Computed values

Within GGA-PBEsol, WMo$_{7}$Ir$_{5}$Pt$_{3}$ in Pm, No. 6 is found to have a lattice constant a of 6.567 Å, a lattice constant b of 2.736 Å, a lattice constant c of 13.12 Å, a density of 16.98 g/cm³, a mean distance to the nearest neighbour of 2.696 Å and a β of the conventional cell of 95.05 °.
Within GGA-PBEsol, HfZr$_{6}$TiN$_{8}$ in P2/m, No. 10 is found to have a lattice constant a of 5.520 Å, a lattice constant b of 3.185 Å, a lattice constant c of 10.59 Å, a density of 8.022 g/cm³, a mean distance to the nearest neighbour of 2.236 Å and a β of the conventional cell of 99.93 °.
Ga3AlO6 in R3 (-1.5% biaxial strain in the (0001) plane) was studied in GGA-PBE, where its lattice constant a equals 4.926 Å, its lattice constant c equals 13.64 Å, its density equals 5.772 g/cm³, its mean distance to the nearest neighbour equals 1.911 Å, its shortest distance from O to its first shell of neighbours equals 1.881 Å and its longest distance from O to its first shell of neighbours equals 2.115 Å.
ScLuTa2O8 in P2 was studied in GGA-PBE, where its lattice constant a equals 4.937 Å, its lattice constant b equals 5.791 Å, its lattice constant c equals 5.216 Å, its density equals 7.910 g/cm³, its mean distance to the nearest neighbour equals 1.978 Å and its β of the conventional cell equals 92.23 °.
Within GGA-PBEsol, TaVS$_{5}$ in I4mm, No. 107 (at 4 gigapascals) is found to have a lattice constant a of 6.253 Å, a lattice constant c of 10.29 Å, a density of 3.235 g/cm³, a mean distance to the nearest neighbour of 2.169 Å, a shortest distance from V to its first shell of neighbours of 2.100 Å and a longest distance from V to its first shell of neighbours of 2.195 Å.
Within GGA-PBEsol, InNaO in P4/mmm (-2.4% biaxial strain in the (001) plane) is found to have a lattice constant a of 3.267 Å, a lattice constant c of 4.453 Å, a density of 5.374 g/cm³, a mean distance to the nearest neighbour of 2.254 Å, a shortest distance from O to its first shell of neighbours of 2.227 Å and a longest distance from O to its first shell of neighbours of 2.310 Å.
HfSnS$_{4}$ in P-3m1, No. 164 was studied in rev-vdW-DF2, where its lattice constant a equals 3.647 Å, its lattice constant c equals 11.72 Å, its density equals 5.233 g/cm³ and its mean distance to the nearest neighbour equals 2.567 Å.
Rb$_{2}$CaZnF$_{6}$ in P4/mmm, No. 123 was studied in GGA-PBEsol, where its lattice constant a equals 4.325 Å, its lattice constant c equals 8.426 Å, its density equals 4.112 g/cm³ and its mean distance to the nearest neighbour equals 2.252 Å.